formula, symmetry, case, functional, remark, result
Ir2RhCu21, P2/m, -, r2SCAN meta-GGA, -, ⟨d⟩ from the Rh site to its 12 NNs 2.603 Å
Cd2MgS2Se, Imm2, -, r2SCAN meta-GGA, -, average electron effective mass 0.19 m_e
Pd6Te, R-3m, -, SCAN, doubtful: it includes the strain energy of another functional's geometry, E_f -0.2 eV atom⁻¹
Ag2POF5, Imm2, cell parameters taken from Ag2AsOF5, r2SCAN meta-GGA, -, average electron effective mass 0.59 m_e